Computed values

At the r²SCAN shifted to the HSE06 gap level, CeScO2Se (P4mm) shows a n(0) of 2.06, a high-frequency dielectric constant ε_∞ of 4.24, a n at 589 nm of 2.11, a birefringence in the long-wavelength limit of 0.014, a birefringence value (Δn) at λ = 589 nm of 0.016 and an Abbe number V_d of 31.
According to r²SCAN+rVV10 shifted to the HSE06 gap, Cs2NaTlBi2 (Ibam) has a n(0) of 3.45, a high-frequency dielectric constant ε_∞ of 11.9, a n at 589 nm of 2.86, a birefringence in the long-wavelength limit of 0.473, a birefringence value (Δn) at λ = 589 nm of 0.576 and a threshold energy for direct absorption of 1 per micrometer of 0.78 eV.
According to r²SCAN+rVV10 shifted to the HSE06 gap, Rb2CuPS4 (Fddd) has a n(0) of 2.01, a high-frequency dielectric constant ε_∞ of 4.04, a n at 589 nm of 2.08, a birefringence in the long-wavelength limit of 0.153, a birefringence value (Δn) at λ = 589 nm of 0.175 and an Abbe number V_d of 17.
According to r²SCAN+rVV10 shifted to the HSE06 gap, KZrPS5 (C2/m) has a n(0) of 2.24, a high-frequency dielectric constant ε_∞ of 5.04, a n at 589 nm of 2.39, a birefringence in the long-wavelength limit of 0.152, a birefringence value (Δn) at λ = 589 nm of 0.218 and an Abbe number V_d of 9.4.
As measured, HgS (phase not stated) has a refractive index of 2.85 (optical region). As measured, HgS (β, cubic, F-43m) has an electronic permittivity of 11.3. At the r²SCAN+rVV10 shifted to the HSE06 gap level, mercuric sulfide (I-43m) shows a n(0) of 2.55, a high-frequency dielectric constant ε_∞ of 6.51, a n at 589 nm of 2.65, a threshold energy for direct absorption of 1 per micrometer of 1.19 eV, a calculated onset energy in excess of the band gap E_g of 0.11 eV and a threshold energy for direct absorption of 10 per micrometer of 2.22 eV.
According to r²SCAN+U shifted to the HSE06 gap, CsNiAsO4 (R-3) has a n(0) of 1.74, a high-frequency dielectric constant ε_∞ of 3.04, a n at 589 nm of 1.77, a birefringence in the long-wavelength limit of 0.021, a birefringence value (Δn) at λ = 589 nm of 0.023 and an Abbe number V_d of 42.
According to r²SCAN shifted to the HSE06 gap, Ce2Te7O17Cl2 (P2/c) has a n(0) of 2.10, a high-frequency dielectric constant ε_∞ of 4.39, a n at 589 nm of 2.20, a birefringence in the long-wavelength limit of 0.067, a birefringence value (Δn) at λ = 589 nm of 0.068 and an Abbe number V_d of 11.
According to r²SCAN shifted to the HSE06 gap, BaSnNb2O8 (C2/m) has a n(0) of 1.82, a high-frequency dielectric constant ε_∞ of 3.32, a n at 589 nm of 1.85, a birefringence in the long-wavelength limit of 0.078, a birefringence value (Δn) at λ = 589 nm of 0.083 and an Abbe number V_d of 41.
According to r²SCAN shifted to the HSE06 gap, NaLiSeO4 (I-4) has a n(0) of 1.55, a high-frequency dielectric constant ε_∞ of 2.40, a n at 589 nm of 1.56, a birefringence in the long-wavelength limit of 0.011, a birefringence value (Δn) at λ = 589 nm of 0.011 and an Abbe number V_d of 56.
According to r²SCAN shifted to the HSE06 gap, CaPbAc2O6 (P2_1/c) has a n(0) of 2.03, a high-frequency dielectric constant ε_∞ of 4.14, a n at 589 nm of 2.08, a birefringence in the long-wavelength limit of 0.030, a birefringence value (Δn) at λ = 589 nm of 0.032 and an Abbe number V_d of 29.
According to r²SCAN+rVV10 shifted to the HSE06 gap, Pb3Bi2Se6 (R-3m) has a n(0) of 4.13, a high-frequency dielectric constant ε_∞ of 17.0, a n at 589 nm of 5.95, a birefringence in the long-wavelength limit of 0.085, a birefringence value (Δn) at λ = 589 nm of 0.782 and a threshold energy for direct absorption of 1 per micrometer of 1.19 eV.
According to r²SCAN shifted to the HSE06 gap, Li2AgCl3 (Fdd2) has a n(0) of 1.68, a high-frequency dielectric constant ε_∞ of 2.81, a n at 589 nm of 1.70, a birefringence in the long-wavelength limit of 0.006, a birefringence value (Δn) at λ = 589 nm of 0.007 and an Abbe number V_d of 42.
At the r²SCAN+rVV10 shifted to the HSE06 gap level, Cs2LiAsBr6 (Fm-3m) shows a n(0) of 2.12, a high-frequency dielectric constant ε_∞ of 4.51, a n at 589 nm of 2.26, an Abbe number V_d of 10, a threshold energy for direct absorption of 1 per micrometer of 3.46 eV and a calculated onset energy in excess of the band gap E_g of 0.46 eV.
According to r²SCAN+rVV10 shifted to the HSE06 gap, CsCuMnSe2 (Cmme) has a n(0) of 2.29, a high-frequency dielectric constant ε_∞ of 5.22, a n at 589 nm of 2.43, a birefringence in the long-wavelength limit of 0.116, a birefringence value (Δn) at λ = 589 nm of 0.183 and an Abbe number V_d of 10.
According to r²SCAN+rVV10 shifted to the HSE06 gap, C14H12CdN6O6 (P2_1/c) has a n(0) of 1.86, a high-frequency dielectric constant ε_∞ of 3.45, a n at 589 nm of 1.94, a birefringence in the long-wavelength limit of 0.303, a birefringence value (Δn) at λ = 589 nm of 0.350 and an Abbe number V_d of 12.
At the r²SCAN+rVV10 shifted to the HSE06 gap level, KMnScTe3 (Cmcm) shows a n(0) of 2.73, a high-frequency dielectric constant ε_∞ of 7.47, a n at 589 nm of 3.50, a birefringence in the long-wavelength limit of 0.311, a birefringence value (Δn) at λ = 589 nm of 0.876 and a threshold energy for direct absorption of 1 per micrometer of 2.03 eV.
At the r²SCAN+rVV10 shifted to the HSE06 gap level, BaGd2S4 (Pnma) shows a n(0) of 2.37, a high-frequency dielectric constant ε_∞ of 5.64, a n at 589 nm of 2.51, a birefringence in the long-wavelength limit of 0.052, a birefringence value (Δn) at λ = 589 nm of 0.067 and a threshold energy for direct absorption of 1 per micrometer of 3.19 eV.
At the r²SCAN shifted to the HSE06 gap level, samarium orthoaluminate perovskite shows a n(0) of 1.96, a high-frequency dielectric constant ε_∞ of 3.83, a n at 589 nm of 1.98, a birefringence in the long-wavelength limit of 0.033, a birefringence value (Δn) at λ = 589 nm of 0.035 and an Abbe number V_d of 55.
At the r²SCAN shifted to the HSE06 gap level, ZnAu2F8 (P4/mcc) shows a n(0) of 1.70, a high-frequency dielectric constant ε_∞ of 2.90, a n at 589 nm of 1.73, a birefringence in the long-wavelength limit of 0.108, a birefringence value (Δn) at λ = 589 nm of 0.119 and an Abbe number V_d of 33.
According to r²SCAN shifted to the HSE06 gap, KGdP2O7 (C2) has a n(0) of 1.59, a high-frequency dielectric constant ε_∞ of 2.53, a n at 589 nm of 1.60, a birefringence in the long-wavelength limit of 0.012, a birefringence value (Δn) at λ = 589 nm of 0.012 and an Abbe number V_d of 87.
At the r²SCAN+rVV10 shifted to the HSE06 gap level, BGGSe (P1) shows a n(0) of 2.58, a high-frequency dielectric constant ε_∞ of 6.67, a n at 589 nm of 2.79, a birefringence in the long-wavelength limit of 0.095, a birefringence value (Δn) at λ = 589 nm of 0.132 and an Abbe number V_d of 8.9.
According to r²SCAN+rVV10 shifted to the HSE06 gap, Mo2TeS3 (P3m1) has a n(0) of 3.71, a high-frequency dielectric constant ε_∞ of 13.8, a n at 589 nm of 5.19, a birefringence in the long-wavelength limit of 0.873, a birefringence value (Δn) at λ = 589 nm of 2.234 and a threshold energy for direct absorption of 1 per micrometer of 1.71 eV.
According to r²SCAN+U+rVV10 shifted to the HSE06 gap, BiMnBr5 (C2/c) has a n(0) of 2.16, a high-frequency dielectric constant ε_∞ of 4.68, a n at 589 nm of 2.36, a birefringence in the long-wavelength limit of 0.148, a birefringence value (Δn) at λ = 589 nm of 0.312 and a threshold energy for direct absorption of 1 per micrometer of 2.63 eV.
According to r²SCAN+rVV10 shifted to the HSE06 gap, Tl2BaNbCl8 (P2/m) has a n(0) of 1.95, a high-frequency dielectric constant ε_∞ of 3.78, a n at 589 nm of 2.01, a birefringence in the long-wavelength limit of 0.169, a birefringence value (Δn) at λ = 589 nm of 0.209 and a threshold energy for direct absorption of 1 per micrometer of 3.11 eV.